Computed values

Crystal & Case & Method & Remark & Elastic stiffness coefficient c11 (Voigt notation) [GPa] & Elastic stiffness coefficient c22 (Voigt notation) [GPa] & Elastic stiffness coefficient c33 (Voigt notation) [GPa] & Elastic stiffness coefficient c23 (Voigt notation) [GPa] & Elastic stiffness coefficient c13 (Voigt notation) [GPa] & Elastic stiffness coefficient c12 (Voigt notation) [GPa] \\
\hline
orthorhombic Pca2_1 HfO2:Ca (3.12% of cation sites) with compensating vacancies on 1.56% and additional uncompensated vacancies on 1.56% of the O sites & stress-free, one quasi-random Hf31CaO62 cell, single domain, axis 1 the long one and 3 along the polarization as counted from fluorite & LDA & not checked against measurements & 406 & 391 & 383 & 135 & 135 & 167 \\
Si,Sn-codoped polar orthorhombic ZrO2 (Pca2₁) with 3.12% Si and 3.12% Sn on the cation sites & stress-free, one quasi-random Zr30SiSnO64 cell, single domain, axis 1 the long one and 3 along the polarization as counted from fluorite & PBEsol & not checked against measurements & 299 & 347 & 355 & 118 & 89 & 111 \\